Computed values

Crystal & Symmetry & Case & Functional & Computed band-gap energy [eV] \\
\hline
Y$_2$HfTiO$_7$ & Cm & at 2.5 GPa & r2SCAN0 & 5.45 \\